DFT results

| Compound | Symmetry | Theory | Density [g/cm³] | Energy above competing phases [meV/atom] | States at Fermi level [per eV per atom] |
|---|---|---|---|---|---|
| Er2 Ge1 Ni1 | #11 | DFT-r2SCAN | 9.31 | 28 | 0.23 |